Calculated properties

r2SCAN meta-GGA gives ordered CdS₀.₅Se₀.₅ [I4̄2d, no. 122] a lattice parameter along the a axis of 6.006 Å, a c-axis length of 12.00 Å, a crystallographic density D_x of 5.154 g/cm^3 and an average nearest-neighbor distance ⟨d_NN⟩ of 2.575 Å.

r2SCAN+D3(BJ) gives ZrTaSeTe3 [P3m1] (+0.5% biaxial strain in the (0001) plane) a DOS near E_F (about ±0.2 eV) of 0.476 states/eV per atom, a strain energy per atom of 0.519 meV per atom and a mean biaxial stress (tension positive) of 0.543 GPa.

optB86b-vdW gives Ti₆ZnSb₂ [P6̄2m, no. 189] a volume per atom of 17.8 Å³/atom.

rev-vdW-DF2 gives YBr₂Cl [P1, no. 1] (remark: doubtful: it includes the strain energy of another functional's geometry) a formation energy of -2.27 eV per atom.